DFT results

Q: What does r²SCAN give for Zn6Mg2Sr in Immm?
A: The d_NN(Zn–Zn) is 2.43 Å, the Mg–Zn nearest-neighbor distance is 2.74 Å and the Sr–Zn nearest-neighbor distance is 3.14 Å.

Task: estimate the r²SCAN result for YPS in Pnma.
Answer: average Bader volume of Y 14.0 Å3, average Bader volume of P 20.3 Å3 and average Bader volume of S 24.8 Å3